Relaxed structures from a DFT study of a Ga vacancy near the interface of Al2O3 on As-terminated In0.5Ga0.5As(001)

They can include metastable forms and reference structures, such as a clean host or a free molecule. Learned potentials proposed many of the starting structures, and made any amorphous part.

A periodic cell (Al58As56Ga23H4In24O81, net moment 1 μB), relaxed in HSE06:
246
Lattice="11.849 0 0 0 11.7451 0 -0.5169 -0.4714 31.2563" pbc="T T T"
As 0.924 0.728 0.225
As 7.958 2.068 0.24
As 4.158 4.717 0.213
As 8.119 7.745 0.268
As 10.657 4.832 0.404
H 5.265 5.741 0.408
As 0.664 6.501 0.508
As 3.454 9.328 0.638
As 9.599 9.691 0.652
In 11.808 2.752 1.569
In 5.785 8.723 1.564
Ga 2.65 11.46 1.604
In 5.723 2.929 1.692
Ga 8.527 0 1.758
Ga 2.629 5.722 1.905
Ga 9.007 5.931 1.862
In 11.689 8.608 1.898
As 4.11 1.295 3.016
As 10.091 1.385 3.115
As 7.387 4.407 3.111
As 4.195 7.189 3.189
As 7.248 10.172 3.211
As 1.414 4.121 3.296
As 1.394 10.13 3.309
As 10.138 7.278 3.519
Ga 8.692 2.828 4.589
Ga 2.848 2.726 4.676
In 5.721 5.71 4.7
Ga 2.812 8.639 4.687
In 11.59 11.618 4.678
In 5.656 11.659 4.655
In 11.722 5.644 4.791
Ga 8.649 8.747 4.775
As 1.419 1.302 6.128
As 7.316 1.363 6.091
As 4.182 4.19 6.171
As 10.023 4.23 6.173
As 1.461 7.179 6.178
As 7.28 7.226 6.171
As 4.133 10.152 6.162
As 10.04 10.179 6.207
Ga 8.66 -0.093 7.611
In 11.679 2.779 7.607
Ga 2.816 5.696 7.613
Ga 8.669 5.755 7.622
In 11.673 8.659 7.618
Ga 2.761 11.604 7.635
In 5.758 2.755 7.676
In 5.713 8.688 7.668
As 10.066 1.326 9.065
As 1.41 4.274 9.072
As 7.297 4.301 9.12
As 4.128 7.173 9.102
As 10.055 7.211 9.084
As 1.407 10.138 9.094
As 7.319 10.183 9.1
As 4.151 1.289 9.152
In 11.65 -0.144 10.548
Ga 2.742 2.798 10.546
Ga 8.717 2.818 10.499
In 5.715 5.776 10.641
In 11.671 5.755 10.551
Ga 2.744 8.632 10.566
Ga 8.693 8.709 10.556
In 5.714 11.533 10.67
As 1.389 1.354 12.004
As 7.358 1.382 11.981
As 10.096 4.226 11.986
As 1.438 7.141 12.047
As 7.309 7.281 12.044
As 4.143 4.197 12.133
As 4.189 9.937 12.096
As 10.095 10.156 12.052
Ga 8.673 5.705 13.344
Ga 2.791 11.54 13.314
Ga 8.737 -0.026 13.452
In -0.174 2.817 13.53
In -0.182 8.589 13.481
In 5.865 2.807 13.578
In 5.625 8.381 13.842
As 2.992 5.588 13.862
As 4.189 1.188 14.772
As 1.362 10.25 14.821
As 7.396 10.225 14.823
As 9.966 7.125 14.875
As 7.281 4.521 15.004
As 10.028 1.474 15.067
As 1.399 4.148 15.171
In 5.182 6.063 15.845
In 5.777 -0.159 16.334
Ga 8.683 8.741 16.292
In 11.487 -0.229 16.432
Ga 2.899 2.455 16.398
Ga 8.677 3.097 16.467
In -0.219 5.906 16.482
Ga 2.545 9.914 16.976
As 4.53 3.841 17.53
As 6.431 7.924 17.479
As 0.675 8.194 17.635
As 1.867 0.508 17.708
H 8.46 0.497 17.731
As 7.327 1.509 17.747
As 10.463 9.536 17.897
As 4.826 9.758 17.985
As 10.075 4.58 18.237
H 0.797 7.815 19.1
Al 3.055 3.987 19.353
O 9.589 -0.174 19.745
O 1.444 4.675 19.753
O 6.927 5.889 19.811
O 0.034 1.968 19.93
Al -0.118 3.759 19.873
Al 6.934 7.822 19.877
Al 8.682 5.719 19.973
Al 1.605 1.028 20.055
Al 7.457 1.758 20.184
O 6.988 9.578 20.182
O 4.452 0.316 20.369
O 2.799 2.455 20.381
O 8.807 7.489 20.377
Al 10.414 1.099 20.488
O 9.131 2.372 20.514
O 3.851 5.147 20.547
Al 8.334 10.681 20.483
Al 5.591 10.768 20.512
O 6.048 2.766 20.711
Al 4.458 1.926 20.803
Al 5.506 5.73 20.837
O 7.087 0.156 20.854
Al 2.167 5.831 21.03
O 5.474 7.491 21.066
O 1.155 -0.112 21.278
O 2.658 7.513 21.395
O 11.19 3.841 21.609
O 8.78 4.973 21.609
O 0.41 6.385 21.585
Al 9.846 8.266 21.644
O -0.293 8.889 21.822
O 9.158 9.904 21.851
Al 9.342 3.332 22.02
Al 4.176 8.298 21.995
O 4.759 10.008 21.991
O 10.524 0.791 22.268
Al 6.16 3.325 22.45
O 6.257 5.12 22.381
Al 1.101 7.854 22.363
Al 0.657 10.401 22.351
O 4.348 2.682 22.493
O 2.014 4.803 22.523
O 7.788 2.561 22.628
Al 0.204 5.005 22.633
Al 2.746 3.304 22.935
Al 7.93 5.902 22.912
O 9.276 7.184 22.97
O 1.937 9.399 23.014
Al 9.744 10.88 23.192
Al 11.436 1.893 23.323
O 1.271 2.472 23.354
Al 4.805 10.976 23.54
O 5.897 0.767 23.714
O 10.102 3.021 23.681
O 4.117 7.716 23.708
O 11.411 10.736 23.793
O 8.478 0.037 23.994
Al 7.479 1.493 24.002
O 3.557 0.515 24.124
O 1.248 7.304 24.067
O 7.094 7.059 24.22
O 6.103 3.16 24.298
O -0.388 5.179 24.323
O 8.315 4.863 24.383
O 6.14 10.032 24.359
Al 4.657 1.924 24.464
Al 2.592 8.573 24.54
O 9.056 9.45 24.502
Al 8.814 7.729 24.607
O 3.261 3.316 24.686
Al 5.404 7.189 24.78
O 3.777 9.967 24.83
Al 9.963 4.312 24.905
Al 7.724 10.458 24.941
O -0.026 1.389 24.99
Al 6.681 4.629 25.101
Al 1.509 2.364 25.26
O 5.123 5.489 25.277
Al 0.818 6.125 25.314
Al -0.13 -0.297 25.378
Al 3.035 -0.309 25.665
O 7.904 1.672 25.795
Al 3.622 4.637 25.863
O 2.463 5.89 25.946
O 9.592 6.985 25.936
O 1.36 10.737 25.917
Al 5.332 9.85 25.974
O 2.478 1.285 26.293
O 4.961 1.958 26.273
O 0.979 3.649 26.279
O 5.339 8.095 26.309
O 2.236 8.43 26.298
O 9.863 3.461 26.447
O 10.334 0.046 26.474
Al 9.533 1.671 26.595
O 7.126 10.25 26.577
O 6.818 4.091 26.749
Al 6.572 2.328 26.77
O 0.301 6.723 26.902
O 4.423 11.094 26.873
Al 10.584 7.554 27.244
O 11.154 9.252 27.257
Al 1.147 9.549 27.326
O 3.528 3.848 27.477
Al 2.147 6.983 27.472
Al 3.51 2.027 27.552
Al 1.113 3.647 28.008
Al 5.211 7.613 28.043
Al 10.646 10.828 27.982
O 3.841 6.515 28.235
Al 7.711 10.008 28.239
Al 9.699 3.703 28.306
Al 6.764 4.844 28.348
O 9.389 1.927 28.362
O 6.917 2.014 28.429
O 6.593 6.579 28.425
O 8.425 8.453 28.354
O 0.487 11.121 28.365
O 1.873 2.119 28.632
O 1.793 8.448 28.642
Al 4.766 11.203 28.638
O 11.358 4.093 28.697
O 1.686 5.286 28.714
O 9.066 11.107 28.706
O 8.47 4.91 28.753
O 10.349 6.749 28.829
O 4.713 9.147 28.784
O 4.476 1.325 28.901
Al 3.624 4.889 28.994
O 6.564 11.156 28.995
Al 8.448 6.857 29.102
Al 8.01 0.79 29.205
O 5.443 4.089 29.224
O 2.997 11.032 29.191
Al 1.567 0.444 29.358
Al -0.088 5.723 29.362
Al 3.07 9.27 29.586
Al 5.688 2.346 29.703
H 9.502 9.436 30.481

A periodic cell (Al58As56Ga23H4In24O81, net moment 1 μB), relaxed in HSE06:
246
Lattice="11.849 0 0 0 11.7451 0 -0.5169 -0.4714 31.2563" pbc="T T T"
As 0.949 0.758 0.242
As 7.961 2.08 0.221
As 4.196 4.767 0.22
As 8.152 7.779 0.277
As 10.732 4.918 0.416
H 5.307 5.795 0.357
As 0.741 6.582 0.508
As 3.495 9.378 0.648
As 9.639 9.728 0.641
In 0.017 2.814 1.56
In 5.835 8.775 1.556
Ga 2.704 11.52 1.604
In 5.773 2.996 1.693
Ga 8.571 0.048 1.751
Ga 2.698 5.796 1.916
Ga 9.064 5.994 1.874
In 11.746 8.681 1.895
As 4.168 1.358 3.017
As 10.146 1.444 3.103
As 7.452 4.464 3.115
As 4.266 7.264 3.206
As 7.3 10.222 3.209
As 1.484 4.18 3.287
As 1.455 10.199 3.317
As 10.207 7.342 3.52
In 5.723 -0.02 4.647
Ga 8.765 2.89 4.59
In 11.658 -0.047 4.68
Ga 2.915 2.795 4.679
In 5.805 5.786 4.706
Ga 2.883 8.723 4.7
In -0.041 5.712 4.778
Ga 8.718 8.814 4.771
As 1.486 1.381 6.142
As 7.386 1.422 6.084
As 4.249 4.272 6.164
As 10.126 4.289 6.162
As 1.537 7.253 6.175
As 7.375 7.289 6.185
As 4.198 10.248 6.181
As 10.11 10.248 6.2
Ga 8.739 -0.022 7.607
In -0.089 2.854 7.641
Ga 2.894 5.782 7.617
Ga 8.803 5.821 7.614
In -0.097 8.737 7.605
Ga 2.833 -0.034 7.67
In 5.829 2.831 7.651
In 5.793 8.768 7.653
As 10.144 1.381 9.081
As 7.449 4.322 9.056
As 1.49 4.372 9.098
As 4.221 7.251 9.09
As 10.19 7.269 9.106
As 1.457 10.226 9.097
As 7.4 10.255 9.091
As 4.199 1.457 9.183
Ga 8.809 2.865 10.532
In 5.89 5.812 10.508
Ga 2.807 8.716 10.528
Ga 8.823 8.798 10.521
In 5.793 -0.073 10.601
In -0.115 -0.046 10.595
In -0.073 5.802 10.643
Ga 2.818 2.989 10.66
As 7.464 7.298 11.932
As 7.407 1.439 12.004
As 10.175 4.25 12.046
As 4.204 10.124 11.975
As 1.431 1.493 12.057
As 1.594 7.235 12.103
As 10.178 10.2 12.07
As 4.37 4.476 12.176
Ga 2.81 -0.114 13.318
Ga 8.723 5.735 13.357
In 5.594 8.389 13.42
Ga 8.703 -0.073 13.46
In -0.124 8.607 13.526
In 5.882 2.851 13.598
In -0.123 2.886 13.704
As 3.74 6.3 13.827
As 7.269 10.128 14.75
As 4.158 1.263 14.804
As 1.383 10.304 14.822
As 10.019 7.109 14.888
As 7.336 4.51 15.043
As 9.997 1.425 15.057
As 1.464 4.26 15.232
In 5.19 5.687 16.226
Ga 8.648 8.707 16.206
In 5.698 -0.206 16.303
In 11.452 -0.239 16.449
Ga 2.684 2.442 16.391
Ga 8.675 3.024 16.487
In -0.249 5.775 16.525
Ga 2.446 9.864 17.007
As 6.34 7.879 17.41
As 0.572 8.157 17.632
H 8.45 0.401 17.701
As 7.311 1.405 17.727
As 4.487 3.513 17.669
As 1.824 0.449 17.755
As 10.364 9.517 17.858
As 4.737 9.71 17.963
As 9.992 4.533 18.264
H 0.714 7.871 19.116
Al 2.988 3.93 19.408
O 9.543 -0.217 19.752
O 1.387 4.638 19.754
O 6.855 5.853 19.793
Al 6.866 7.778 19.838
O -0.016 1.931 19.947
Al -0.183 3.721 19.871
Al 8.61 5.673 19.972
Al 1.551 0.993 20.092
O 6.934 9.537 20.126
Al 7.423 1.696 20.166
O 4.414 0.291 20.331
O 8.738 7.446 20.37
Al 10.367 1.054 20.497
O 9.085 2.323 20.518
O 2.728 2.424 20.488
O 3.795 5.122 20.546
Al 8.284 10.628 20.47
Al 5.541 10.733 20.49
O 6.036 2.722 20.706
Al 4.436 1.899 20.778
Al 5.45 5.701 20.843
O 7.04 0.102 20.853
Al 2.109 5.804 21.033
O 5.417 7.464 21.049
O 1.101 -0.153 21.303
O 2.605 7.485 21.394
O 11.133 3.813 21.605
O 8.717 4.931 21.606
O 0.363 6.349 21.59
Al 9.788 8.221 21.638
O -0.35 8.849 21.831
O 9.095 9.857 21.848
Al 9.297 3.295 22.017
Al 4.124 8.272 21.988
O 4.713 9.982 21.977
O 10.475 0.74 22.274
Al 6.132 3.286 22.446
O 6.209 5.087 22.377
Al 1.049 7.816 22.372
Al 0.602 10.358 22.366
O 4.336 2.64 22.484
O 1.969 4.754 22.511
O 7.755 2.523 22.639
Al 0.163 4.96 22.631
Al 2.702 3.235 22.872
Al 7.885 5.865 22.909
O 9.231 7.141 22.967
O 1.886 9.36 23.022
Al 9.695 10.831 23.192
Al 11.391 1.844 23.324
O 1.223 2.424 23.334
Al 4.767 10.942 23.536
O 5.861 0.727 23.722
O 10.065 2.979 23.677
O 4.076 7.685 23.7
O 11.361 10.694 23.805
O 8.436 -0.006 23.999
Al 7.443 1.453 24.005
O 3.518 0.482 24.111
O 1.211 7.261 24.071
O 7.053 7.016 24.222
O 6.069 3.128 24.298
O 11.421 5.141 24.318
Al 4.618 1.896 24.449
O 8.279 4.828 24.377
O 6.098 9.986 24.352
Al 2.551 8.535 24.542
O 9.011 9.405 24.498
Al 8.775 7.684 24.607
O 3.212 3.278 24.652
Al 5.36 7.154 24.774
O 3.735 9.934 24.826
Al 9.925 4.274 24.894
Al 7.679 10.415 24.939
O -0.061 1.359 24.994
Al 6.643 4.602 25.093
Al 1.481 2.341 25.237
O 5.081 5.453 25.266
Al 0.787 6.071 25.316
Al -0.167 -0.327 25.381
Al 2.997 -0.336 25.657
O 7.871 1.643 25.792
Al 3.579 4.595 25.837
O 2.438 5.864 25.943
O 9.557 6.951 25.94
O 1.324 10.712 25.924
Al 5.289 9.815 25.969
O 2.443 1.262 26.28
O 4.922 1.938 26.263
O 0.952 3.635 26.258
O 5.301 8.059 26.304
O 2.201 8.404 26.301
O 9.831 3.429 26.438
O 10.297 0.013 26.474
Al 9.5 1.639 26.589
O 7.083 10.215 26.575
O 6.792 4.072 26.743
Al 6.535 2.308 26.755
O 0.274 6.686 26.899
O 4.39 11.072 26.86
Al 10.562 7.518 27.241
O 11.125 9.219 27.259
Al 1.116 9.523 27.332
Al 3.477 2.002 27.539
O 3.491 3.823 27.462
Al 2.115 6.955 27.469
Al 1.083 3.625 27.991
Al 5.183 7.584 28.039
Al 10.608 10.794 27.979
O 3.808 6.492 28.235
Al 7.672 9.984 28.238
Al 9.668 3.679 28.287
Al 6.737 4.819 28.345
O 9.358 1.903 28.355
O 6.884 1.986 28.412
O 6.565 6.554 28.438
O 8.391 8.432 28.357
O 0.444 11.093 28.377
O 1.84 2.096 28.614
O 1.767 8.422 28.647
Al 4.735 11.183 28.625
O 11.326 4.065 28.684
O 1.657 5.249 28.717
O 9.029 11.083 28.701
O 8.443 4.879 28.761
O 10.322 6.722 28.832
O 4.688 9.124 28.77
O 4.441 1.302 28.893
Al 3.591 4.865 28.981
O 6.53 11.137 28.994
Al 8.426 6.838 29.106
Al 7.981 0.771 29.193
O 5.411 4.057 29.205
O 2.962 11.008 29.166
Al 1.539 0.424 29.345
Al -0.127 5.684 29.386
Al 3.048 9.25 29.577
Al 5.661 2.319 29.686
H 9.54 9.459 30.467

A periodic cell (Al58As56Ga23H4In24O81, charge -1), relaxed in HSE06:
246
Lattice="11.849 0 0 0 11.7451 0 -0.5169 -0.4714 31.2563" pbc="T T T"
As 0.95 0.777 0.227
As 7.943 2.09 0.209
As 4.176 4.759 0.202
As 8.138 7.78 0.266
As 10.706 4.903 0.396
H 5.285 5.789 0.352
As 0.712 6.573 0.486
As 3.481 9.387 0.638
As 9.62 9.731 0.641
In -0.004 2.814 1.563
In 5.811 8.769 1.563
Ga 2.684 11.522 1.606
Ga 8.548 0.05 1.749
In 5.748 2.994 1.692
Ga 2.667 5.789 1.898
Ga 9.044 5.987 1.862
In 11.723 8.671 1.894
As 4.145 1.357 3.02
As 10.119 1.444 3.101
As 7.426 4.464 3.111
As 4.226 7.257 3.196
As 7.274 10.226 3.206
As 1.455 4.187 3.287
As 1.427 10.197 3.312
As 10.179 7.334 3.516
Ga 8.737 2.888 4.597
In 11.627 -0.051 4.684
In 5.694 -0.024 4.661
Ga 2.886 2.799 4.682
In 5.76 5.776 4.7
Ga 2.849 8.719 4.708
In -0.073 5.712 4.796
Ga 8.685 8.808 4.771
As 1.451 1.39 6.135
As 7.354 1.425 6.094
As 4.221 4.262 6.175
As 10.088 4.288 6.174
As 1.508 7.249 6.192
As 7.315 7.292 6.167
As 4.163 10.246 6.188
As 10.072 10.248 6.198
Ga 8.702 -0.027 7.622
Ga 2.867 5.77 7.643
Ga 8.725 5.818 7.605
In 11.713 8.742 7.619
Ga 2.797 -0.017 7.676
In 5.798 2.825 7.684
In -0.112 2.859 7.661
In 5.744 8.754 7.675
As 10.107 1.387 9.087
As 7.394 4.334 9.095
As 1.45 4.38 9.127
As 4.171 7.249 9.121
As 10.093 7.279 9.061
As 1.426 10.246 9.086
As 7.348 10.257 9.102
As 4.164 1.456 9.214
Ga 8.767 8.792 10.535
In 5.731 -0.108 10.646
In -0.144 -0.042 10.598
Ga 8.777 2.866 10.556
In 5.828 5.818 10.578
In -0.155 5.88 10.601
Ga 2.681 8.684 10.556
Ga 2.797 3.011 10.711
As 7.381 1.415 12.015
As 10.176 4.252 12.04
As 7.43 7.296 11.983
As 4.168 10.046 12.01
As 1.432 1.466 12.073
As 1.546 7.145 12.062
As 10.148 10.2 12.065
As 4.343 4.487 12.296
Ga 2.817 -0.145 13.346
Ga 8.728 5.72 13.375
In -0.11 8.573 13.432
Ga 8.703 -0.08 13.466
In 5.557 8.328 13.546
In 5.897 2.843 13.628
In -0.09 2.901 13.7
As 3.773 6.226 14.108
As 4.168 1.245 14.833
As 7.288 10.111 14.765
As 1.386 10.252 14.83
As 10.04 7.117 14.877
As 10.054 1.398 15.049
As 7.404 4.452 15.086
As 1.514 4.236 15.277
Ga 8.668 8.687 16.223
In 5.717 -0.232 16.314
In 5.286 5.606 16.271
Ga 2.707 2.393 16.456
Ga 8.747 2.97 16.482
In -0.232 5.778 16.506
In 11.477 11.464 16.45
Ga 2.464 9.835 17.014
As 6.378 7.846 17.442
H 8.494 0.336 17.689
As 7.371 1.356 17.717
As 0.588 8.136 17.651
As 1.833 0.416 17.799
As 4.522 3.372 17.807
As 10.383 9.495 17.879
As 4.758 9.678 17.975
As 10.012 4.53 18.26
H 0.73 7.836 19.134
Al 2.984 3.94 19.438
O 9.551 -0.22 19.766
O 1.391 4.649 19.757
O 6.874 5.856 19.812
Al -0.176 3.72 19.869
Al 6.886 7.786 19.851
O 0.008 1.928 19.963
Al 8.628 5.671 19.971
Al 1.573 0.99 20.138
Al 7.475 1.688 20.144
O 6.941 9.544 20.148
O 4.431 0.337 20.304
O 8.757 7.446 20.379
Al 10.393 1.043 20.503
O 9.125 2.321 20.519
Al 8.289 10.631 20.486
Al 5.541 10.758 20.471
O 3.805 5.14 20.556
Al 4.503 1.974 20.654
O 2.701 2.462 20.652
O 6.128 2.756 20.681
O 7.049 0.113 20.855
Al 5.468 5.707 20.857
Al 2.118 5.817 21.044
O 5.434 7.468 21.065
O 1.107 -0.158 21.332
O 2.613 7.498 21.401
O 11.147 3.817 21.602
O 8.741 4.93 21.605
O 0.378 6.35 21.604
Al 9.799 8.225 21.645
O -0.342 8.848 21.851
O 9.106 9.858 21.861
Al 9.322 3.294 22.015
Al 4.137 8.285 21.984
O 4.708 10.002 21.96
O 10.487 0.723 22.28
O 4.416 2.639 22.442
Al 6.175 3.282 22.429
O 6.236 5.089 22.387
Al 1.058 7.814 22.388
Al 0.605 10.353 22.39
O 1.988 4.73 22.492
O 7.791 2.517 22.646
Al 0.191 4.946 22.629
Al 2.712 3.153 22.677
Al 7.909 5.863 22.904
O 9.241 7.145 22.972
O 1.889 9.358 23.04
Al 9.708 10.837 23.201
Al 11.41 1.833 23.316
O 1.237 2.405 23.282
Al 4.78 10.952 23.522
O 5.88 0.718 23.742
O 10.091 2.971 23.673
O 4.09 7.696 23.697
O 11.37 10.697 23.827
O 8.447 -0.004 24.006
Al 7.455 1.459 24.012
O 3.526 0.489 24.083
O 1.232 7.247 24.081
O 7.066 7.005 24.235
O 6.106 3.124 24.293
O 11.436 5.138 24.311
O 6.104 9.972 24.334
Al 4.625 1.915 24.409
O 8.307 4.828 24.371
Al 2.567 8.532 24.544
O 9.015 9.405 24.506
O 3.221 3.266 24.581
Al 8.783 7.685 24.612
Al 5.368 7.152 24.769
O 3.745 9.945 24.818
Al 9.946 4.266 24.885
Al 7.679 10.415 24.927
O -0.02 1.378 24.986
Al 6.66 4.614 25.071
Al 1.535 2.371 25.173
O 5.089 5.448 25.24
Al 0.817 6.037 25.317
Al -0.139 -0.299 25.388
Al 3.011 -0.318 25.638
O 7.888 1.649 25.797
Al 3.582 4.578 25.782
O 2.478 5.88 25.934
O 9.568 6.957 25.943
O 1.344 10.726 25.929
Al 5.29 9.82 25.954
O 4.929 1.956 26.238
O 0.996 3.674 26.205
O 2.457 1.282 26.251
O 5.305 8.063 26.297
O 2.216 8.416 26.301
O 9.853 3.433 26.436
O 10.322 0.036 26.476
Al 9.509 1.65 26.596
O 7.08 10.224 26.564
Al 6.541 2.325 26.735
O 6.808 4.088 26.725
O 4.4 11.086 26.846
O 0.297 6.679 26.893
Al 10.59 7.522 27.225
O 11.14 9.226 27.253
Al 1.132 9.536 27.329
O 3.497 3.832 27.432
Al 3.49 2.013 27.51
Al 2.141 6.964 27.459
Al 1.108 3.643 27.948
Al 5.196 7.598 28.034
Al 10.617 10.8 27.973
O 3.825 6.508 28.238
Al 7.673 10.002 28.226
Al 9.685 3.693 28.286
Al 6.75 4.831 28.326
O 9.367 1.92 28.361
O 6.889 2.004 28.395
O 6.579 6.565 28.422
O 8.386 8.452 28.362
O 0.452 11.1 28.374
O 1.843 2.108 28.582
O 1.778 8.43 28.643
Al 4.74 11.199 28.61
O 11.35 4.082 28.652
O 8.455 4.894 28.746
O 1.678 5.261 28.693
O 9.032 11.1 28.683
O 10.333 6.736 28.816
O 4.697 9.14 28.762
O 4.446 1.318 28.874
Al 3.608 4.871 28.957
O 6.534 11.157 28.981
Al 8.434 6.853 29.092
Al 7.983 0.79 29.183
O 5.417 4.073 29.185
O 2.969 11.022 29.154
Al 1.546 0.443 29.33
Al -0.102 5.702 29.351
Al 3.057 9.264 29.572
Al 5.665 2.334 29.671
H 9.519 9.466 30.468

A periodic cell (Al58As56Ga23H4In24O81, charge -1), relaxed in HSE06:
246
Lattice="11.849 0 0 0 11.7451 0 -0.5169 -0.4714 31.2563" pbc="T T T"
As 0.952 0.754 0.232
As 7.953 2.085 0.226
As 4.162 4.716 0.192
As 8.135 7.753 0.272
As 10.683 4.85 0.396
H 5.265 5.748 0.369
As 0.688 6.519 0.489
As 3.483 9.354 0.638
As 9.617 9.702 0.645
In -0.011 2.778 1.575
In 5.809 8.738 1.569
Ga 2.68 11.483 1.608
Ga 8.546 0.019 1.75
In 5.741 2.954 1.691
Ga 2.651 5.732 1.893
Ga 9.032 5.945 1.863
In 11.714 8.625 1.89
As 4.141 1.316 3.021
As 10.118 1.402 3.105
As 7.413 4.424 3.113
As 4.219 7.197 3.179
As 7.278 10.19 3.211
As 1.447 4.144 3.303
As 1.419 10.146 3.304
As 10.169 7.295 3.515
Ga 8.731 2.846 4.591
In 5.693 -0.063 4.661
Ga 2.886 2.748 4.688
In 5.748 5.731 4.705
Ga 2.837 8.647 4.681
In 11.624 11.643 4.678
In 11.755 5.67 4.8
Ga 8.684 8.767 4.78
As 1.453 1.324 6.129
As 7.363 1.38 6.092
As 4.166 10.155 6.141
As 4.218 4.215 6.184
As 10.069 4.242 6.172
As 1.49 7.204 6.19
As 7.317 7.241 6.171
As 10.077 10.204 6.209
Ga 8.712 -0.065 7.63
In -0.114 2.815 7.635
Ga 2.826 5.705 7.644
Ga 8.715 5.769 7.622
In 11.717 8.704 7.639
Ga 2.805 11.607 7.617
In 5.832 2.798 7.682
In 5.737 8.697 7.666
As 4.197 1.306 9.09
As 10.115 1.361 9.089
As 1.459 4.27 9.123
As 7.381 4.327 9.141
As 4.162 7.19 9.095
As 10.116 7.213 9.08
As 1.443 10.196 9.113
As 7.355 10.189 9.092
Ga 2.677 8.57 10.549
Ga 8.762 8.72 10.525
In -0.145 -0.072 10.607
In 5.793 -0.104 10.618
Ga 2.938 2.848 10.59
Ga 8.8 2.854 10.564
In 5.623 5.637 10.632
In -0.088 5.83 10.613
As 7.369 7.153 11.938
As 7.423 1.421 12.04
As 4.135 10.077 11.993
As 10.106 10.19 12.047
As 1.467 1.425 12.052
As 10.175 4.276 12.08
As 1.576 7.091 12.124
As 4.015 4.342 12.189
In 6.15 9.022 13.219
Ga 2.781 -0.163 13.438
In 5.746 2.873 13.448
In -0.119 8.597 13.36
Ga 8.906 0.093 13.5
Ga 8.677 5.681 13.474
In 0.088 3.032 13.654
As 4.147 1.292 14.848
As 10.023 7.149 14.848
As 1.419 10.102 14.851
As 7.509 10.402 14.938
As 3.165 6.233 15.032
As 10.301 1.479 15.14
As 7.241 4.383 15.065
As 1.528 4.391 15.588
Ga 2.679 8.457 16.26
Ga 8.733 8.707 16.261
Ga 8.655 2.884 16.432
In 5.53 11.462 16.378
Ga 2.803 2.396 16.621
In 5.275 5.568 16.554
In 11.404 5.828 16.644
In -0.1 11.445 16.59
As 6.482 7.846 17.399
H 8.438 0.227 17.676
As 7.324 1.255 17.745
As 0.556 8.02 17.655
As 4.558 9.416 17.712
As 2.097 0.41 17.858
As 10.466 9.509 17.923
As 4.628 3.305 17.978
As 9.893 4.456 18.289
H 0.851 7.752 19.116
Al 2.962 3.943 19.469
O 9.571 -0.203 19.756
O 1.371 4.668 19.755
O 6.833 5.907 19.825
Al 6.856 7.843 19.833
Al -0.205 3.748 19.868
O -0.019 1.962 19.971
Al 8.582 5.707 19.979
Al 1.541 1.035 20.11
O 6.897 9.627 20.113
Al 7.498 1.698 20.172
O 4.553 0.373 20.284
O 8.727 7.488 20.384
Al 10.395 1.057 20.523
O 9.133 2.336 20.546
Al 8.32 10.646 20.481
Al 4.528 2.028 20.595
O 3.783 5.183 20.556
O 2.692 2.485 20.698
O 6.174 2.779 20.701
Al 5.64 10.855 20.657
Al 5.439 5.761 20.881
O 7.142 0.144 20.985
Al 2.104 5.847 21.049
O 5.413 7.531 21.065
O 1.082 -0.122 21.317
O 2.604 7.528 21.414
O 11.128 3.864 21.6
O 8.716 4.959 21.607
O 0.373 6.378 21.619
Al 9.801 8.239 21.647
O -0.343 8.875 21.855
O 9.102 9.868 21.865
Al 9.32 3.33 22.028
Al 4.115 8.332 22
O 4.72 10.051 22.015
O 10.479 0.733 22.299
O 4.427 2.668 22.431
Al 6.176 3.313 22.44
O 6.218 5.129 22.399
Al 1.054 7.846 22.398
Al 0.605 10.387 22.385
O 1.982 4.744 22.488
Al 2.706 3.154 22.641
Al 0.19 4.966 22.638
O 7.799 2.561 22.683
Al 7.898 5.893 22.914
O 9.243 7.164 22.977
O 1.897 9.395 23.038
Al 9.703 10.85 23.212
Al 11.409 1.845 23.33
O 1.231 2.426 23.285
Al 4.775 10.986 23.582
O 10.104 3.001 23.68
O 4.086 7.73 23.707
O 5.877 0.745 23.758
O 11.37 10.712 23.833
O 8.448 0.015 24.025
Al 7.457 1.478 24.022
O 3.522 0.518 24.107
O 1.226 7.29 24.093
O 7.064 7.04 24.237
O 6.095 3.153 24.304
O 11.436 5.169 24.321
Al 4.621 1.951 24.414
O 8.304 4.859 24.382
O 6.105 10.004 24.369
O 9.015 9.426 24.512
O 3.219 3.283 24.583
Al 8.784 7.706 24.617
Al 2.562 8.566 24.557
Al 5.366 7.178 24.777
O 3.743 9.971 24.845
Al 9.948 4.291 24.895
O -0.015 1.391 24.995
Al 7.686 10.437 24.954
Al 6.657 4.634 25.084
Al 1.541 2.391 25.174
O 5.088 5.474 25.251
Al 0.813 6.073 25.322
Al -0.14 -0.285 25.395
Al 3.008 -0.292 25.663
O 7.886 1.668 25.81
Al 3.577 4.597 25.782
O 2.473 5.9 25.937
O 1.344 10.741 25.937
O 9.567 6.982 25.952
Al 5.296 9.839 25.987
O 4.927 1.976 26.249
O 0.997 3.686 26.212
O 2.452 1.304 26.27
O 5.306 8.081 26.308
O 2.219 8.435 26.313
O 9.852 3.453 26.444
O 10.322 0.054 26.486
Al 9.509 1.669 26.604
O 7.089 10.237 26.591
Al 6.539 2.343 26.748
O 6.807 4.105 26.735
O 0.294 6.703 26.903
O 4.403 11.111 26.867
Al 10.585 7.545 27.238
O 11.14 9.247 27.266
Al 1.132 9.552 27.341
O 3.497 3.852 27.436
Al 3.494 2.033 27.521
Al 2.143 6.98 27.468
Al 1.112 3.656 27.952
Al 5.199 7.612 28.043
Al 10.622 10.824 27.986
O 3.828 6.524 28.247
Al 9.689 3.708 28.299
Al 6.753 4.849 28.333
Al 7.68 10.015 28.252
O 9.368 1.936 28.37
O 6.89 2.023 28.41
O 6.584 6.582 28.426
O 8.397 8.465 28.381
O 0.46 11.12 28.38
O 1.848 2.126 28.6
Al 4.745 11.221 28.63
O 11.356 4.098 28.657
O 1.681 5.283 28.692
O 1.779 8.446 28.653
O 9.039 11.116 28.701
O 8.458 4.911 28.752
O 10.338 6.75 28.826
O 4.703 9.155 28.769
O 4.448 1.337 28.887
Al 3.611 4.884 28.96
O 6.539 11.173 29
Al 8.438 6.862 29.102
Al 7.987 0.807 29.195
O 5.42 4.095 29.193
O 2.977 11.036 29.176
Al 1.553 0.458 29.344
Al -0.091 5.719 29.343
Al 3.064 9.275 29.58
Al 5.665 2.355 29.687
H 9.517 9.436 30.471
